Calculated properties

Fe replacing Ga or In at the interface of In0.25Ga0.75As grown on GaAs(001), 1.56·10¹⁴ at./cm²
functional: DFT-r2SCAN
E_rel (Ga site, In0.25Ga0.75As interior, main interface site = 0): -0.01 eV

corundum-type Al2O3 (01−12) with a CuZn (110) overlayer
functional: r²SCAN+rVV10 with HSE06 band edges
electron injection barrier: 4.02 eV

Ge substituting for Si at the PtSi(110)/Si(111) interface, 0.65·10¹⁴ at./cm²
functional: DFT-r2SCAN
remark: an idealized interface; this method failed its lab check
segregation energy relative to bulk silicon: -0.06 eV
interface segregation energy with respect to a bulk-like site in PtSi: -0.51 eV
Δφ_Bn, doped minus clean interface: 0.00 eV

orthorhombic HfSi2 (010) on top of cubic PtAl (100)
functional: r²SCAN+rVV10
ideal work of separation: 2.83 J m⁻²
d_min (film–substrate): 2.45 Å
contact potential difference: -0.28 eV